First-principles data

Q: What does r2SCAN+rVV10 give for C16H16BLiO20 (space group I-4)?
A: The average QTAIM atomic volume of Li is 3.1 Å^3, the average QTAIM atomic volume of H is 6.0 Å^3, the average QTAIM atomic volume of B is 1.2 Å^3, the average QTAIM atomic volume of C is 6.0 Å^3 and the average QTAIM atomic volume of O is 15.4 Å^3.

Task: estimate the r2SCAN result for V6Cr2Al (space group C2/m).
Answer: average QTAIM atomic volume of V 12.7 Å^3, average QTAIM atomic volume of Cr 14.8 Å^3 and average QTAIM atomic volume of Al 14.1 Å^3

Task: estimate the r2SCAN result for Pd8CuSi2 (space group Immm).
Answer: average QTAIM atomic volume of Pd 15.6 Å^3, average QTAIM atomic volume of Cu 11.2 Å^3 and average QTAIM atomic volume of Si 10.8 Å^3

Q: What does r2SCAN give for Y2Cu2Ag (space group P4/mbm)?
A: The average QTAIM atomic volume of Y is 16.2 Å^3, the average QTAIM atomic volume of Cu is 21.1 Å^3 and the average QTAIM atomic volume of Ag is 27.2 Å^3.

Q: What does r2SCAN give for Sc2Pt3CuSi4 (space group P-4m2)?
A: The average QTAIM atomic volume of Sc is 11.3 Å^3, the average QTAIM atomic volume of Pt is 25.2 Å^3, the average QTAIM atomic volume of Cu is 12.7 Å^3 and the average QTAIM atomic volume of Si is 12.0 Å^3.

Task: estimate the r2SCAN+rVV10 result for Sr2AsH (space group P2_1/c).
Answer: average QTAIM atomic volume of Sr 20.9 Å^3, average QTAIM atomic volume of As 45.9 Å^3 and average QTAIM atomic volume of H 15.3 Å^3

Q: What does r2SCAN give for ScPt5 (space group P-62m)?
A: The average QTAIM atomic volume of Sc is 9.3 Å^3 and the average QTAIM atomic volume of Pt is 17.1 Å^3.

Task: estimate the r2SCAN result for dichromium carbide (space group Pnma).
Answer: average QTAIM atomic volume of Cr 10.2 Å^3 and average QTAIM atomic volume of C 9.6 Å^3

Task: estimate the r2SCAN result for Gd2SnH2 (space group I4/mmm).
Answer: average QTAIM atomic volume of Gd 18.4 Å^3, average QTAIM atomic volume of Sn 36.0 Å^3 and average QTAIM atomic volume of H 7.8 Å^3

Task: estimate the r2SCAN+rVV10 result for CsMg4BiSb2 (space group P4/mmm).
Answer: average QTAIM atomic volume of Cs 41.8 Å^3, average QTAIM atomic volume of Mg 8.1 Å^3, average QTAIM atomic volume of Bi 59.7 Å^3 and average QTAIM atomic volume of Sb 62.4 Å^3

Task: estimate the r2SCAN+rVV10 result for Ba3SiN3 (space group Cmce).
Answer: average QTAIM atomic volume of Ba 39.1 Å^3, average QTAIM atomic volume of Si 3.4 Å^3 and average QTAIM atomic volume of N 19.4 Å^3

Q: What does r2SCAN give for Sc4GeSe3 (space group Cmmm)?
A: The average QTAIM atomic volume of Sc is 11.5 Å^3, the average QTAIM atomic volume of Ge is 30.2 Å^3 and the average QTAIM atomic volume of Se is 29.6 Å^3.